{"formula": "NiMnO3", "sg": "R3c", "xc": "r²SCAN+U", "density [g/cm³]": 5.72, "energy above competing phases [meV/atom]": 72}
{"formula": "Na3AsSe3", "sg": "P213", "xc": "r²SCAN+rVV10", "density [g/cm³]": 3.69, "energy above competing phases [meV/atom]": -42, "cohesive energy [eV/atom]": 3.03}
{"formula": "Li2ZnOsO6", "sg": "R3", "xc": "r²SCAN+rVV10", "density [g/cm³]": 6.24, "energy above competing phases [meV/atom]": 26, "cohesive energy [eV/atom]": 4.58}
{"formula": "SrPb6Cu2S8", "sg": "C222", "xc": "r2SCAN", "density [g/cm³]": 6.77, "energy above competing phases [meV/atom]": 41, "cohesive energy [eV/atom]": 3.70}
{"formula": "La3AcTi4O14", "sg": "R-3m", "xc": "r²SCAN+U", "density [g/cm³]": 6.10, "energy above competing phases [meV/atom]": 74}
{"formula": "Zn5OS4", "sg": "I-4", "xc": "r2SCAN", "density [g/cm³]": 4.41, "energy above competing phases [meV/atom]": 59, "cohesive energy [eV/atom]": 3.26}
{"formula": "Rb2Ba3Cr3Re2O20", "sg": "I-4", "xc": "r2SCAN", "density [g/cm³]": 4.63, "energy above competing phases [meV/atom]": 50, "cohesive energy [eV/atom]": 5.32}
{"formula": "K5Pb3CuI12", "sg": "Pm", "xc": "HSEsol", "density [g/cm³]": 3.96, "energy above competing phases [meV/atom]": 23}
{"formula": "WB", "sg": "Pnma", "xc": "r2SCAN", "density [g/cm³]": 15.57, "energy above competing phases [meV/atom]": 34, "cohesive energy [eV/atom]": 7.42, "states at Fermi level [per eV per atom]": 0.41, "expt.": "WB (phase not stated): density = 16 g/cm³ (tetragonal); WB (tetragonal, I41/amd): cohesive energy = 7.73 eV per atom (atomization energy from thermochemical data at 298 K)"}
{"formula": "HfMoGa6", "sg": "Cmmm", "xc": "r2SCAN", "density [g/cm³]": 9.14, "energy above competing phases [meV/atom]": 50, "cohesive energy [eV/atom]": 3.88, "states at Fermi level [per eV per atom]": 0.25}
{"formula": "La3NbO7", "sg": "Pnma", "xc": "r2SCAN", "density [g/cm³]": 6.20, "energy above competing phases [meV/atom]": -36, "cohesive energy [eV/atom]": 7.04}
{"formula": "HgCd2Te3", "sg": "Cc", "xc": "r²SCAN+rVV10", "density [g/cm³]": 6.46, "energy above competing phases [meV/atom]": 4, "cohesive energy [eV/atom]": 2.21}
{"formula": "Sc5Ir3", "sg": "P63/mcm", "xc": "PBEsol", "density [g/cm³]": 8.97, "energy above competing phases [meV/atom]": 36, "states at Fermi level [per eV per atom]": 0.78}
{"formula": "Mg3Ge3V2O12", "sg": "R3", "xc": "r²SCAN+U", "density [g/cm³]": 4.94, "energy above competing phases [meV/atom]": 42}
{"formula": "pyrite-type PtAs2", "xc": "r2SCAN", "density [g/cm³]": 10.56, "cohesive energy [eV/atom]": 4.40, "expt.": "density = 10.6 g/cm³ (sperrylite)"}
{"formula": "2H-NbTe2", "case": "nonmagnetic calculation", "xc": "r²SCAN+rVV10", "density [g/cm³]": 7.02, "cohesive energy [eV/atom]": 4.45, "states at Fermi level [per eV per atom]": 1.108, "expt.": "NbTe2 (C2/m): density = 7.6 g/cm³"}
{"formula": "Zr2Ru3OsSi2", "sg": "Pn-3m", "xc": "r2SCAN", "density [g/cm³]": 10.26, "energy above competing phases [meV/atom]": 64, "cohesive energy [eV/atom]": 6.67}
{"formula": "Fe3CoB8", "sg": "Pm", "xc": "r2SCAN", "density [g/cm³]": 6.09, "energy above competing phases [meV/atom]": 75, "cohesive energy [eV/atom]": 5.79, "states at Fermi level [per eV per atom]": 0.23}
{"formula": "MgPtTe4", "sg": "P2/m", "xc": "r²SCAN+rVV10", "density [g/cm³]": 7.62, "cohesive energy [eV/atom]": 3.43, "states at Fermi level [per eV per atom]": 0.323}
{"formula": "Ti4SiB7", "sg": "P-3m1", "xc": "r2SCAN", "density [g/cm³]": 4.36, "energy above competing phases [meV/atom]": 57, "cohesive energy [eV/atom]": 6.55, "states at Fermi level [per eV per atom]": 0.15}
{"formula": "NaHf5Ti2Si7Te7", "sg": "C2/m", "xc": "r2SCAN", "density [g/cm³]": 6.58, "energy above competing phases [meV/atom]": 41, "cohesive energy [eV/atom]": 4.90, "states at Fermi level [per eV per atom]": 0.30}
{"formula": "Sn2Se3S", "sg": "C2", "xc": "r²SCAN+rVV10", "density [g/cm³]": 4.70, "energy above competing phases [meV/atom]": 78, "cohesive energy [eV/atom]": 3.38}
{"formula": "ScZr11N16", "sg": "C2/m", "xc": "r2SCAN", "density [g/cm³]": 5.57, "energy above competing phases [meV/atom]": 75, "cohesive energy [eV/atom]": 6.85, "states at Fermi level [per eV per atom]": 0.29}
{"formula": "Ba23Sr6ZnO30", "sg": "P1", "xc": "PBE0", "density [g/cm³]": 5.78, "energy above competing phases [meV/atom]": 34}